DFT results

1. HfO2 + 6.25 at.% Ti (cation basis), orthorhombic Pbca, antipolar, +3% biaxial strain relative to the polar phase's (001) plane, lowest-energy orientation for this phase, one Hf30Ti2O64 SQS cell: DFT (PBEsol) (remark: not checked against measurements) energy difference ΔE w.r.t. the monoclinic (m) film 106.8 meV per formula unit
2. BHOC(CF3)(CHC(CF3)(O)) on Rh(111): optB88-vdW//rev-vdW-DF2 (remark: the same calculation in rev-vdW-DF2 missed its lab check) ΔE_f (references: BH3(g), H2O(g), CH4(g), HF(g), H2(g)) 5.52 eV